Simulation summary

When the (001) surface of KCuAlF6 [Pnma] (ending in K over 3 F, from the bulk band edges) is calculated with r2SCAN, the CBM depth below vacuum is 4.63 eV.
When a (111) slab of rubidium sodium molybdenum fluoride (Rb2NaMoF6) [Fm-3m] (terminated by half a plane of Na, with RbF3 beneath, from the bulk band edges) is calculated with HSE06, the CBM depth below vacuum is -0.89 eV.
We ran r2SCAN+rVV10 on a (102) slab of C7H6CuMo2N4O7 [P-1] (terminated by O (out of OH), with O, O, H (out of OH) and MoC3OH3 beneath, from the bulk band edges) and found that its CBM depth below vacuum is 4.96 eV.
We ran r2SCAN on a (110) slab of tantalum molybdenum oxide (Ta2MoO6) [C2/m] (O-terminated, with O and Ta beneath, from the bulk band edges) and found that its CBM depth below vacuum is 4.09 eV.
We ran r2SCAN on the (11-1) surface of Be2Ge2AsP3 [C2] (ending in As over BeGe, from the bulk band edges) and found that its CBM depth below vacuum is 4.30 eV.
We ran r2SCAN+rVV10 on a (010) slab of magnesium manganese telluride (Mg2MnTe3) [Cc] (MgMnTe2-terminated, with MgMnTe2 beneath, from the bulk band edges) and found that its CBM depth below vacuum is 3.44 eV.
When a (011) slab of CaGeSiO5 [C2/c] (O-terminated, with 2 O and CaO beneath, from the bulk band edges) is calculated with HSE06, the CBM depth below vacuum is 2.43 eV.
We ran r2SCAN on a (111) slab of barium zirconium oxide (Ba6ZrO8) [Fm-3m] (terminated by half a plane of Ba, with O beneath, from the bulk band edges) and found that its CBM depth below vacuum is -0.92 eV.
When a (01-11) slab of Ce2N2Se [P-3m1] (N-terminated, with Ce beneath, from the bulk band edges) is calculated with r2SCAN, the CBM depth below vacuum is 3.90 eV.
When a (101) slab of barium calcium vanadium oxide (BaCaV2O7) [Pnma] (terminated by 2 O, with Ca beneath, from the bulk band edges) is calculated with r2SCAN, the CBM depth below vacuum is 3.63 eV.
We ran HSE06 on a (110) slab of silver copper aluminum telluride (AgCuAl2Te4) [I-4] (AgAlTe2-terminated, with CuAlTe beneath, from the bulk band edges) and found that its CBM depth below vacuum is 3.42 eV.
When a (001) slab of FeAl2 intermetallic [Fddd] (FeAl2-terminated, with FeAl2 beneath, from the bulk band edges) is calculated with HSE06, the CBM depth below vacuum is 4.08 eV.
We ran HSE06 on the (010) surface of SrFeF5 [P21/c] (ending in half a plane of F over F, from the bulk band edges) and found that its CBM depth below vacuum is 4.33 eV.
We ran HSE06 on a (102) slab of ZnPtC4N4 [P42/mcm] (CN-terminated, with CN and ZnPt beneath, from the bulk band edges) and found that its CBM depth below vacuum is 2.69 eV.
We ran r2SCAN on a (111) slab of half-Heusler BiNiSc (Sc-terminated, with Ni beneath, from the bulk band edges) and found that its CBM depth below vacuum is 3.05 eV.
We ran r2SCAN+U on the (110) surface of Fe2GeO4 [I41/a] (ending in Ge over Fe2O4, from the bulk band edges) and found that its CBM depth below vacuum is 2.74 eV.
We ran HSE06 on a (01-1) slab of indium tin oxide (In4Sn3O12) [P1] (O-terminated, with O and 3 O beneath, from the bulk band edges) and found that its CBM depth below vacuum is 5.22 eV.
We ran HSE06 on the (001) surface of BaCu2Ge2O7 [Pnma] (ending in 2 O over 2 Cu, from the bulk band edges) and found that its CBM depth below vacuum is 2.91 eV.
When the (02-1) surface of CuZn3InS5 [P1] (ending in CuZn3InS5 over S, from the bulk band edges) is calculated with r2SCAN, the CBM depth below vacuum is 4.10 eV.
When the (10-2) surface of RbBa2(N3)5 [P2/c] (ending in N over N and Ba, from the bulk band edges) is calculated with HSE06, the CBM depth below vacuum is 1.24 eV.
We ran r2SCAN+U+rVV10 on the (100) surface of RbCrI3 [C2/c] (ending in I over Rb, from the bulk band edges) and found that its CBM depth below vacuum is 3.66 eV.
When a (11-1) slab of barium lanthanum bismuth oxide (Ba2LaBiO6) [C2/m] (O-terminated, with LaBiO2 beneath, from the bulk band edges) is calculated with HSE06, the CBM depth below vacuum is 2.24 eV.
We ran HSE06 on a (10-1) slab of scandium selenide (Sc2Se3) [C2/m] (Sc2Se3-terminated, with Sc2Se3 beneath, from the bulk band edges) and found that its CBM depth below vacuum is 4.28 eV.
When a (001) slab of cadmium zinc tin arsenide (CdZnSn2As4) [I-4] (terminated by half a plane of As, with ZnSn beneath, from the bulk band edges) is calculated with r2SCAN+rVV10, the CBM depth below vacuum is 4.95 eV.